DFT results

Within hybrid DFT (HSE06), B on a lattice site neighboring a Si self-interstitial in Si-I (charge 0, spin 1/2, about Cs symmetry, nucleus: Si with 4 Si at 2.33 to 2.36 Å, 3.25 Å from the atom with the most spin) (remark: this charge is never the stable one; the isotropic part lacks core polarization) is found to have a principal ²⁹Si hyperfine value (smallest in size) of -59.7 MHz, a principal ²⁹Si hyperfine value (middle in size) of -60.6 MHz and a principal ²⁹Si hyperfine value (largest in size) of -113 MHz.